Q: What does GGA-PBEsol give for LaTi2Si2C (space group P4/mmm)?
A: The bulk modulus K is 138 GPa.

Task: estimate the SCAN result for CsZnP (space group P63/mmc).
Answer: mean atomic volume 28.1 Å³/atom

Task: estimate the v2-sregTM result for Ba2Ag2AsP (space group P-6m2) (remark: doubtful: the gap is so narrow that the bands may be inverted).
Answer: average electron effective mass 0.53 m_e

Q: What does MACE-MPA-0 (machine-learned potential) give for ordered Ge0.5Si2.5C (space group P3m1) (remark: without LO-TO splitting)?
A: The highest-frequency Γ mode without LO–TO splitting is 622 cm-1.

Q: What does TM give for ZrCu2SiGe (space group Cmcm)?
A: The E_f is -0.49 eV per atom.

Q: What does r²SCAN give for TlInBr2Cl (space group P1)?
A: The mean electronic dielectric constant ε_∞ is 4.332 and the mean long-wavelength refractive index is 2.081.

Q: What does r²SCAN give for Sr8RuIr3 (space group Pm-3m) (+1% [111] uniaxial strain)?
A: The lattice parameter a is 7.226 Å, the mass density is 6.069 g/cc, the mean distance to the closest neighbouring atom is 3.119 Å, the minimum first-shell distance around Ru is 3.126 Å, the largest Ru–ligand distance in the first coordination shell is 3.168 Å and the mean transverse strain ε_trans is -0.408 %.

Q: What does HSE06 give for TaNbV3 (space group Cm) (at 9 GPa)?
A: The calculated band-gap energy is 0.00 eV.

Task: estimate the r²SCAN result for lunar caustic (space group R-3c) (sheared by +4.5% between the [0001] and [11-20] axes).
Answer: calculated band-gap energy 2.04 eV

Q: What does LDA give for NaScOsH6 (space group F-43m)?
A: The calculated band-gap energy is 2.67 eV.

Q: What does LAK give for PbSiS2Se2 (space group C2)?
A: The mean atomic volume is 29.4 Å³/atom.

Q: What does G0W0+BSE give for aluminium hydride (space group R-3c)?
A: The refractive index at 589 nm including excitonic effects is 2.146.

Q: What does GGA-PBEsol give for ordered Hf0.8Zr0.2 (space group I4/m) (with the lattice vectors of Sc4Zr)?
A: The phonon contribution to the basal-plane electrical resistivity at room temperature is 50.49 micro-ohm cm, the ρ_c (phonon-limited, 300 K) is 59.89 micro-ohm cm, the electron-phonon coupling constant λ is 1.189 and the electron mean free path λ (300 K) is 1.715 nm.

Task: estimate the GGA-PBEsol result for Ti3SiC (space group Pm-3m).
Answer: mean atomic volume 13.6 Å³/atom

Q: What does SevenNet-l3i5 (machine-learned potential) give for AgBS2 (space group I-42d)?
A: The bulk modulus K is 88 GPa.

Q: What does r²SCAN give for EuCo2Ge2 (space group I4/mmm) (remark: without LO-TO splitting)?
A: The highest-frequency Γ mode without LO–TO splitting is 293 cm-1.